Computed values

* VN (space group Fm-3m): DFT-PBEsol density 6.386 g/cm³, mean NN distance 2.036 Å, lattice parameter along the a axis 4.073 Å, ⟨d<sub>NN</sub>⟩ (V site, 6-fold coordination) 2.036 Å [measured: density = 6.04 g/cm³ (rocksalt, X-ray density), a = 4.14 Å (cF8)]
* In2TaNbO8 (space group I-4m2): DFT (LDA) density 7.313 g/cm³, mean NN distance 1.993 Å, lattice parameter along the a axis 6.426 Å, c-axis length 6.945 Å, ⟨d<sub>NN</sub>⟩ (In site, 4-fold coordination) 1.990 Å
* MnCdTe<sub>2</sub> (space group I-42d): DFT-PBE (remark: not the ground state) density 5.161 g/cm³, mean NN distance 2.775 Å, lattice parameter along the a axis 6.474 Å, c-axis length 12.97 Å, shortest interatomic distance involving Cd 2.871 Å
* ordered InGa<sub>0.5</sub>Al<sub>0.5</sub>S<sub>3</sub> (space group Cm): DFT-PBEsol density 4.136 g/cm³, mean NN distance 2.380 Å, lattice parameter along the a axis 15.62 Å, b 3.761 Å, c-axis length 7.219 Å, angle β between the conventional lattice vectors a and c 100.9 deg
* BiNb<sub>6</sub>Sb (space group Pm-3), -1% biaxial strain in the (001) plane: DFT-PBEsol density 10.23 g/cm³, mean NN distance 2.674 Å, minimum distance from Bi to its nearest neighbors 2.923 Å, longest Bi–X distance (X = first-shell neighbor) 2.958 Å, ε<sub>⊥</sub> (normal to the (001) plane) 0.668 %
* ordered AlP<sub>0.5</sub>Sb<sub>0.5</sub> (space group R3m): DFT (r2SCAN) density 3.467 g/cm³, mean NN distance 2.452 Å, lattice parameter along the a axis 4.113 Å, c-axis length 20.28 Å, ⟨d<sub>NN</sub>⟩ (Al site, 4-fold coordination) 2.528 Å
* ZrCo<sub>2</sub>Si<sub>6</sub> (space group P-3m1): DFT-PBE density 4.729 g/cm³, mean NN distance 2.342 Å, lattice parameter along the a axis 3.690 Å, c-axis length 11.24 Å, ⟨d<sub>NN</sub>⟩ (Zr site, 8-fold coordination) 2.825 Å
* SnGeTe2 (space group R-3m): DFT-PBE density 6.235 g/cm³, mean NN distance 3.062 Å, lattice parameter along the a axis 4.375 Å, c-axis length 21.52 Å, ⟨d<sub>NN</sub>⟩ (Te site, 6-fold coordination) 3.100 Å